At the r2SCAN+rVV10 level, H2 adsorbed on a full inhibitor layer of pivalic acid (bound by tBuCOOH + OH* → C5H9O2* + H2O; 0.7 per nm²) on methylated amorphous SiO2 (a model of SiOCH), with 2.8 Si-CH3 and 1.4 OH per nm² (1.45 nm² cell) (remark: this method missed its lab check on layers' densities and losses; one patch of a glass that a learned potential made; the slab may have a lower form) shows an adsorption energy for molecular (undissociated) adsorption, negative if favorable of -0.08 eV.